DFT results

formula, space group, case, theory, ionization potential (IP) [eV]
(100)-oriented ordered MgSn0.5Si0.5P2 surface, I-4, film 8.7 angstroms in thickness, r2SCAN+rVV10, 5.10
(010)-oriented Sc2PtSn surface, P21/m, film 4.4 angstroms in thickness, hybrid DFT (HSE06), 3.88
MgSnFeF6, C2, "(100) surface, 10.5 Å film", DFT (PBEsol), 3.86
BiSO, I4/mmm, "(100) surface, 3.9 Å film", DFT (r2SCAN), 5.39
(010)-oriented NaBH3 surface, P-1, film 12.7 angstroms in thickness, DFT (PBEsol), 4.82
ordered Mg2Si0.25Sn0.75, -, "film with its surfaces parallel to the (111) planes, approximately 12 Å thick, with Cd on the outermost Mg sites", HISS+SOC, 3.90
RhSbS3, -, nanosheet, optPBE-vdW, 5.28
Li2TeI6, -, "neutral vacant Te site in a sheet, supercell of 63 atoms", DFT (r2SCAN), 5.96